Formula	Case	Theory	Remark	Result
gaseous RhH(C2H4)2	-	ωB97X-D3(BJ)	-	magnitude of the dipole moment 1.10 D
two-atom system of uncharged He and Sc in free space	lowest electronic state found, positive if the Sc end is positive	scalar-relativistic r2SCAN	-	dipole moment at a separation of 3.25 Å -0.54 D; dipole moment at a separation of 3.5 Å -0.38 D
two-atom system of uncharged P and Pb in free space	lowest electronic state found, positive if the Pb end is positive	scalar-relativistic r2SCAN	-	dipole moment at a separation of 2.2 Å 2.62 D
two-atom system of uncharged Ag and Sb in free space	lowest electronic state found, positive if the Sb end is positive	scalar-relativistic r2SCAN	-	dipole moment at a separation of 1.4 Å 0.03 D; dipole moment at a separation of 1.5 Å -0.47 D; dipole moment at a separation of 1.6 Å -0.88 D; dipole moment at a separation of 1.8 Å -1.48 D; dipole moment at a separation of 2 Å -1.84 D; dipole moment at a separation of 2.2 Å -2.03 D
gaseous InMe(SiMe3)	name: methyl(trimethylsilyl)indium	ωB97M-V without VV10//ωB97X-D3(BJ)	-	permanent electric dipole moment 0.92 D
gaseous Ru(OH)2F4	-	ωB97X-D3(BJ)	spin-contaminated	magnitude of the dipole moment 3.05 D
gaseous Zr(C8H9)(C7H7) (C8H9 has SMILES C=CCc1ccc[cH-]1, C7H7 has SMILES C1=CC=C[CH-]C=C1)	from the crystal with space group P21/c, 4 formula units per primitive cell, an ordered model of a disordered crystal	rev-vdW-DF2	-	dipole moment magnitude 2.03 D; average Zr–C bond length 2.415 angstrom
two-atom system of uncharged Tc and In in free space	lowest electronic state found, positive if the In end is positive	scalar-relativistic r2SCAN	-	dipole moment at a separation of 1.4 Å -3.32 D; dipole moment at a separation of 1.5 Å -1.88 D; dipole moment at a separation of 1.6 Å -1.77 D; dipole moment at a separation of 1.8 Å -0.33 D; dipole moment at a separation of 2 Å -0.39 D; dipole moment at a separation of 2.2 Å -0.40 D
two-atom system of uncharged Sr and Te in free space	lowest electronic state found, positive if the Te end is positive	scalar-relativistic r2SCAN	-	dipole moment at a separation of 0.7 Å -3.43 D; dipole moment at a separation of 0.8 Å -3.19 D; dipole moment at a separation of 0.9 Å -3.40 D; dipole moment at a separation of 1 Å -3.67 D; dipole moment at a separation of 1.1 Å -3.76 D; dipole moment at a separation of 1.2 Å -3.63 D
gaseous AlH(SiCl3)(CH3)	-	ωB97X-D3(BJ)	-	magnitude of the dipole moment 2.79 D
gaseous Sn(triaz)2	triaz: 1,3-diisopropyltriazenido	PBE0-D3(BJ)	-	permanent electric dipole moment 0.02 D; ε$_{HOMO}$ -5.88 eV; calculated E$_{LUMO}$ − E$_{HOMO}$ 5.03 eV; zero-point correction 1073.6 kJ mol⁻¹; standard absolute molar entropy, 298 K 688 J/(mol K); harmonic wavenumber of the strongest infrared band 1453 1/cm
gaseous GeMe2(OMe)2	name: dimethoxydimethylgermane	ωB97M-V without VV10//ωB97X-D3(BJ)	-	permanent electric dipole moment 0.87 D
gaseous ScCl3(SMe2)	-	PBE0-D3(BJ)	-	permanent electric dipole moment 5.45 D; ε$_{HOMO}$ -8.61 eV; calculated E$_{LUMO}$ − E$_{HOMO}$ 6.80 eV; zero-point correction 213.5 kJ mol⁻¹; standard absolute molar entropy, 298 K 462 J/(mol K); harmonic wavenumber of the strongest infrared band 458 1/cm
two-atom system of uncharged Be and Mn in free space	lowest electronic state found, positive if the Mn end is positive	scalar-relativistic r2SCAN	-	dipole moment at a separation of 0.8 Å 2.71 D; dipole moment at a separation of 0.9 Å -1.00 D; dipole moment at a separation of 1 Å 0.36 D; dipole moment at a separation of 1.1 Å 1.26 D; dipole moment at a separation of 1.2 Å 1.72 D; dipole moment at a separation of 1.3 Å 1.88 D
two-atom system of uncharged F and Cu in free space	lowest electronic state found, positive if the Cu end is positive	scalar-relativistic r2SCAN	-	dipole moment at a separation of 1 Å -0.34 D; dipole moment at a separation of 1.1 Å 0.62 D; dipole moment at a separation of 1.2 Å 1.47 D; dipole moment at a separation of 1.3 Å 2.20 D; dipole moment at a separation of 1.4 Å 2.83 D; dipole moment at a separation of 1.5 Å 3.39 D
gaseous AlCl(OH)	name: chloro(hydroxo)aluminium	ωB97M-V without VV10//ωB97X-D3(BJ)	-	permanent electric dipole moment 2.80 D
gaseous Ru(C4H6)(CO)3	name: (butadiene)tricarbonylruthenium	ωB97M-V without VV10//ωB97X-D3(BJ)	-	permanent electric dipole moment 1.88 D
gaseous IrOBr	name: bromooxoiridium	ωB97M-V without VV10//ωB97X-D3(BJ)	-	permanent electric dipole moment 1.25 D
two-atom system of uncharged Zn and Sb in free space	lowest electronic state found, positive if the Sb end is positive	scalar-relativistic r2SCAN	-	dipole moment at a separation of 0.3 Å -0.99 D; dipole moment at a separation of 0.35 Å -0.86 D; dipole moment at a separation of 0.4 Å -1.70 D; dipole moment at a separation of 0.45 Å -0.29 D; dipole moment at a separation of 0.5 Å -1.41 D; dipole moment at a separation of 0.6 Å -1.99 D
gaseous IrS3	name: iridium trisulfide	ωB97M-V without VV10//ωB97X-D3(BJ)	spin-contaminated	permanent electric dipole moment 0.60 D
two-atom system of uncharged C and I in free space	lowest electronic state found, positive if the I end is positive	scalar-relativistic r2SCAN	-	dipole moment at a separation of 1.1 Å 2.62 D; dipole moment at a separation of 1.2 Å 3.17 D; dipole moment at a separation of 1.3 Å 3.46 D; dipole moment at a separation of 1.4 Å 3.55 D; dipole moment at a separation of 1.5 Å 3.48 D; dipole moment at a separation of 1.6 Å 3.30 D
gaseous RhF3	name: rhodium trifluoride	ωB97M-V without VV10//ωB97X-D3(BJ)	-	permanent electric dipole moment 2.44 D
gaseous InMe2(acac)	name: (acetylacetonato)dimethylindium	ωB97M-V without VV10//ωB97X-D3(BJ)	-	permanent electric dipole moment 1.76 D
gaseous P(OEt)2	name: diethoxophosphorus	ωB97M-V without VV10//ωB97X-D3(BJ)	-	permanent electric dipole moment 2.27 D